Simulation summary

compound, symmetry, functional, D_calc [g cm⁻³], average nearest-neighbor distance [Å], cell length a [Å], length of lattice vector c [Å], average nearest-neighbor distance at the 6-coordinate W site [Å]
Al1 N2 W1, No. 164, PBEsol, 10.80, 2.058, 2.821, 5.331, 2.209